- BiTaF8 (Cmmm), at 1.5 GPa: vdW-DF-cx volume per atom 13.4 A^3/atom
- Ti4TaW3C4 (Cm): DFT (r2SCAN) average DOS within approximately ±0.4 eV of the Fermi level 0.602 states/eV per atom
- ordered Sn0.3Ge0.3Si0.4 (Imm2, No. 44), (100) in-plane biaxial strain of +3.6%: DFT (PBE) volume per atom 27.1 A^3/atom
- ordered PbS0.5Se0.5, two-dimensional crystal: DFT (PBEsol) (remark: doubtful) average in-plane Young's modulus Y2D 42.50 N/m